DFT results

Calculations on Al on La's site in hexagonal La2O3 [P-3m1] (charge -1, spin 1/2, about Cs symmetry, nucleus: La with 7 O at 2.35 to 2.70 Å, 8.62 Å from the atom with the most spin) with DD-PBE0 on HSE06 geometries (remark: hardly checked against measurements for such a metal; the cell is far too small for this state; the orbital term is left out, and may be large; the isotropic part lacks core polarization) yield an isotropic hyperfine constant a_iso of ¹³⁹La of 13.7 MHz and a ¹³⁹La dipolar hyperfine term A_dip (A∥ = A_iso + 2A_dip) of -0.26 MHz.